Calculated properties

SSe3Zn4 in R3m by r2SCAN+rVV10 => modulus of rigidity (G) 31 GPa, elastic modulus (E) 81 GPa
BaGaHSi in P3m1 by DFT-r2SCAN => modulus of rigidity (G) 42 GPa, elastic modulus (E) 100 GPa
Er2InSe in Cmcm by r2SCAN+rVV10 => modulus of rigidity (G) 41 GPa, elastic modulus (E) 104 GPa
CuSb3Sn2 in Cc by r2SCAN+rVV10 => modulus of rigidity (G) 24 GPa, elastic modulus (E) 62 GPa
NaSe3Sn2 in C2/m by r2SCAN+rVV10 => modulus of rigidity (G) 22 GPa, elastic modulus (E) 57 GPa
AlF3 in C2/m by DFT-r2SCAN => modulus of rigidity (G) 18 GPa, elastic modulus (E) 47 GPa
o-FeLuO3 by r2SCAN+U => modulus of rigidity (G) 92 GPa, elastic modulus (E) 238 GPa
In2TeSe in Pm by DFT-r2SCAN => modulus of rigidity (G) 10 GPa, elastic modulus (E) 25 GPa
Ba2SrTi2O7 in I4/mmm by r2SCAN+rVV10 => modulus of rigidity (G) 70 GPa, elastic modulus (E) 179 GPa
ZnH6C5O4 in P2/c by r2SCAN+rVV10 => modulus of rigidity (G) 9 GPa, elastic modulus (E) 23 GPa
Mn2S4Si olivine by r2SCAN+rVV10 => modulus of rigidity (G) 32 GPa, elastic modulus (E) 83 GPa
F6HfHg in R-3 by DFT-r2SCAN => modulus of rigidity (G) 10 GPa, elastic modulus (E) 22 GPa
CoF6Sn in R-3 by r2SCAN+rVV10 => modulus of rigidity (G) 29 GPa, elastic modulus (E) 68 GPa
BiCsS2 in R-3m by r2SCAN+rVV10 => modulus of rigidity (G) 24 GPa, elastic modulus (E) 60 GPa
FeSi3Zr3 in C2/m by DFT-r2SCAN => modulus of rigidity (G) 95 GPa, elastic modulus (E) 235 GPa
AgNbPd6 in Cmmm by DFT-r2SCAN => modulus of rigidity (G) 63 GPa, elastic modulus (E) 169 GPa
SbSc4Te3 in I4/mmm by r2SCAN+rVV10 => modulus of rigidity (G) 37 GPa, elastic modulus (E) 94 GPa
Ba4Bi2O in I4mm by r2SCAN+rVV10 => modulus of rigidity (G) 20 GPa, elastic modulus (E) 50 GPa
GdBrF2 in P21/m by DFT-r2SCAN => modulus of rigidity (G) 29 GPa, elastic modulus (E) 75 GPa
As3Ba in C2/m by r2SCAN+rVV10 => modulus of rigidity (G) 26 GPa, elastic modulus (E) 64 GPa
TiCrC2 in P63/mmc by DFT-r2SCAN => modulus of rigidity (G) 191 GPa, elastic modulus (E) 459 GPa
BaLaN4 in C2 by DFT-r2SCAN => modulus of rigidity (G) 36 GPa, elastic modulus (E) 93 GPa
CaFe31 in Fm-3m by DFT-r2SCAN => modulus of rigidity (G) 52 GPa, elastic modulus (E) 142 GPa
rosiaite-type MnO6Sb2 by r2SCAN+U => modulus of rigidity (G) 60 GPa, elastic modulus (E) 156 GPa
PbSb2O6-type CaO6Sb2 by DFT-r2SCAN => modulus of rigidity (G) 57 GPa, elastic modulus (E) 147 GPa
Ag2InTe3 in Cc by DFT-r2SCAN => modulus of rigidity (G) 9 GPa, elastic modulus (E) 25 GPa
BeIr2La2 in C2/c by DFT-r2SCAN => modulus of rigidity (G) 24 GPa, elastic modulus (E) 68 GPa
B8Si2Y5 in P4/mbm by DFT-r2SCAN => modulus of rigidity (G) 106 GPa, elastic modulus (E) 249 GPa
CuInSnS4 in Imma by r2SCAN+rVV10 => modulus of rigidity (G) 36 GPa, elastic modulus (E) 94 GPa
Ba8N8O16Ta7Tc in P4mm by DFT-r2SCAN => modulus of rigidity (G) 86 GPa, elastic modulus (E) 212 GPa
GeO8Ru3 in Immm by DFT-r2SCAN => modulus of rigidity (G) 113 GPa, elastic modulus (E) 296 GPa
HfMoTc2 in Fm-3m by DFT-r2SCAN => modulus of rigidity (G) 116 GPa, elastic modulus (E) 300 GPa